When an antimony dopant on a sulfur site in cubic cadmium sulphide (space group F-43m) is calculated with r²SCAN (remark: this charge state isn't settled), the antimony Bader net charge at a total defect charge of +1 is -0.17 e.